{"compound": "O3 adsorbed on amorphous SiO2 with 2.1 OSiMe3 and 2.1 OH per nm²", "system": "coverage 0.69 per nm², intact", "method": "r2SCAN+rVV10", "remark": "not checked against measurements; one small patch, and a learned potential made the glass; the surface is metastable, as it has a lower form; at best metastable, as a reacted form is lower in r2SCAN+rVV10", "E_ads (negative for stable adsorption) [eV]": -0.33}
{"compound": "Hf(MeCp)2Me(OMe) adsorbed on Si(100)-(2×1), with one H on each dimer atom", "system": "coverage 0.42 per nm², intact", "method": "r2SCAN+rVV10", "remark": "not checked against measurements", "E_ads (negative for stable adsorption) [eV]": -0.63}